Computed values

Compound	Symmetry	Theory	Remark	Result
ScMgIn$_6$	P4/mmm, no. 123	r2SCAN	-	volume 23.4 Å³ per atom
Ho$_2$FeC$_4$	Ibam, no. 72	r2SCAN	metallic, and in good metals electrons carry most of the heat	bulk over shear modulus 2.19; longitudinal sound speed 5.58 km/s; transverse sound speed 2.97 km/s; mean sound speed 3.32 km/s; Debye temperature 425 K; minimum lattice thermal conductivity 1.2 W/(m K)
Mg$_2$Pt$_3$Au$_3$	Pmmm, no. 47	r2SCAN	-	states at the Fermi level per eV per atom of its element (Pt 5d) 0.34; states at the Fermi level per eV per atom of its element (Au 5d) 0.071
PrCo3P2	Pmmn	r2SCAN	-	volume 13.9 Å³ per atom